DFT results

isolated Mo atom on Pt(111) precovered with 1/4 monolayer of S by r2SCAN+rVV10 (remark: this method missed its lab check on metal adatoms; the adatom is metastable, as it's lower once it enters or rearranges the surface; the program warned about an electronic state; the added element's arrangement is assumed) -> energy of adsorption from the free atom (negative for stable adsorption) -4.135 eV
one adsorbed Al atom on a (110)-oriented Mo substrate compressed by 3% along both in-plane directions by RPBE (remark: the same calculation in r2SCAN+rVV10 missed its lab check on metal adatoms) -> energy of adsorption from the free atom (negative for stable adsorption) -3.476 eV